Simulation summary

formula; system; functional; remark; core-level Zr 3d5/2 binding-energy shift (relative to the substrate's own line) [eV]
bare, unpassivated (-111) surface of the monoclinic polymorph of ZrO2; "surface Zr atom (bonded to 6 O, and to O of the adsorbate; 1.4 Å below the adsorbate-free surface's top heavy atom; one of 2 alike) beside reacted CF3COOH (split into C2F3O2 (on Zr) and H (on O)), surface coverage 0.75 nm⁻²"; PBEsol ΔSCF on r2SCAN+rVV10 geometries; "its lab check passed, but had no case like this; other products may be lower; less sure for a transition metal in a compound"; 0.00